Formula  Space group  Case  Method  Remark  Result
Cd2OSe  I-42d  copper at the cadmium position (CuCd), 1 in 16  LDA+U  -  total spin magnetic moment of the cell 0.983 Bohr magnetons; largest single-site spin moment (m_max) 0.393 Bohr magnetons
Cd5Zn2S4Se3  R3m  neutral Cd vacancy (site 5 of 5), 42-atom cell  r²SCAN  doubtful: the moment doesn't fit the electron count, so bands are partly filled on this k-mesh  total spin magnetic moment of the cell 0.585 Bohr magnetons; largest single-site spin moment (m_max) 0.090 Bohr magnetons
Sc2CoAl3  P63/mmc  neutral Co-on-Sc antisite, 36-atom cell  r²SCAN  doubtful  total spin magnetic moment of the cell 1.359 Bohr magnetons
In6GaAlN8  Cm  neutral indium vacancy (VIn) (site 6 of 6), 32-atom cell  B3PW91  -  total spin magnetic moment of the cell 3 Bohr magnetons; largest single-site spin moment (m_max) 0.563 Bohr magnetons